Calculated properties

At the r2SCAN meta-GGA level, Al5C3N in P6_3mc ((0001) plane strained biaxially by -1%) shows a lattice parameter along the a axis of 3.256 Å, a c of 21.75 Å, a volumetric mass density of 3.075 g cm⁻³, an average nearest-neighbor distance of 1.915 Å, a minimum first-shell coordination distance d_min of Al of 1.841 Å and a longest Al bond length in the first coordination shell of 2.149 Å. In the lab, unstrained Al5C3N (P63mc) shows a density of 3.039 g/cm³ (X-ray density, X-ray diffraction). In the lab, unstrained Al5C3N (hexagonal, P63mc) shows a = 3.276 Å. According to DFT-LDA, TaAu3 in P4/mmm has a volume per atom of 16.5 Å³ per atom. At the PET-OMAD-S (machine-learned potential) level, Cd2AgSn in F-43m shows an E_form of 0.08 eV atom⁻¹. According to r2SCAN meta-GGA, ZrHfZn in I4mm (at the lattice parameters of ZrTiZn) has an average nearest-neighbor distance of 2.809 Å and a mean Hf-site bond distance (CN = 13) of 3.030 Å. At the r²SCAN+D3(BJ) level, AuAsSe in Cm (remark: without LO-TO splitting) shows a top zone-centre optical mode of 213 cm^-1. At the DD-RSH-CAM+SOC level, K2HfBr6 in C2/m shows a computed lowest direct bandgap of 5.958 eV. At the r2SCAN meta-GGA level, Y2Pt2Ni in Immm shows a volumetric mass density of 10.54 g cm⁻³, an average nearest-neighbor distance of 2.691 Å, a lattice parameter along the a axis of 4.252 Å, a lattice parameter b of 5.588 Å, a c of 8.307 Å and a mean Ni-site bond distance (CN = 4) of 2.559 Å. According to SevenNet-0 (machine-learned potential), Ta3Co3Rh2 in Amm2 has a largest normal-mode wavenumber at the simulation cell's Brillouin-zone center of 184.2 cm^-1 and a ΔH_mix relative to Ta3Rh5 (Cmmm) and Ta3Co5 (Cmmm) of 31.99 meV/atom.